According to r2SCAN+SOC, FeCo4Ni4 (I4/mmm) has a magnetocrystalline anisotropy K of 1.12 MJ/m³, a magnetic anisotropy energy (MAE) of 0.075 meV per magnetic atom, a μ₀H_K of 1.8 T, a magnetic hardness parameter √(K/(μ₀M_s²)) of 0.77, a theoretical (BH)_max of 470 kJ/m³ and a magnetization due to electron spin of 1.54 T.
According to r²SCAN, Pt4Sb3As (P-6m2) has a per-atom electron population of the occupied As(4s) states of 1.8, a band center ε_4s − EF of occupied As states of -11.18 eV, a per-atom electron population of the occupied As(4p) states of 3.4 and a band center ε_4p − EF of occupied As states of -4.07 eV.
At the r²SCAN level, FeRhPdCu (F-43m) shows a Bader partial charge averaged over Fe sites of 0.76 e, a Bader partial charge averaged over Rh sites of -0.45 e, a Bader partial charge averaged over Pd sites of -0.46 e and a Bader partial charge averaged over Cu sites of 0.16 e.
According to r2SCAN+U+rVV10, C6H4CuN2O10 (C2/c) has an unsigned quadrupole coupling constant (QCC) of N of 0.960 MHz and a highest ν_NQR(N) of 0.875 MHz.